r2SCAN+rVV10 run on Sn2S3Se [P3m1], +1% biaxial strain in the (0001) plane finished: computed Eg^dir = 1.444 eV
PBEsol run on trigonal Fe2MgO9Sr3 [P-3m1], (0001) biaxial strain, ε = -4.5% finished: computed Eg^dir = 0.575 eV
HSE06 run on hexagonal KPZn [P-6m2] finished: computed Eg^dir = 1.602 eV, Hill-averaged shear modulus GH = 26.70 GPa, Young's modulus (Voigt–Reuss–Hill average) = 65.22 GPa, C11 = 120.0 GPa, C12 = 34.33 GPa, C13 = 6.75 GPa
SOGGA11 run on triclinic Cl6OSTi [P-1] finished: computed Eg^dir = 2.626 eV
r2SCAN run on cubic F6GaK2Li [Fm-3m], 5 GPa finished: computed Eg^dir = 7.917 eV
HSE06 run on monoclinic Ca4O5S3Sn2 [Pm], (001) biaxial strain, ε = +0.5% finished: computed Eg^dir = 1.896 eV, strain energy per atom = 0.333 meV atom⁻¹, mean in-plane stress (negative in compression) = 0.768 GPa
M08-HX run on HgZn5STe3Se2 [Pm] finished: computed Eg^dir = 3.685 eV
MS-PBEl run on triclinic Cu2HPSe4 [P1] finished: computed Eg^dir = 0.814 eV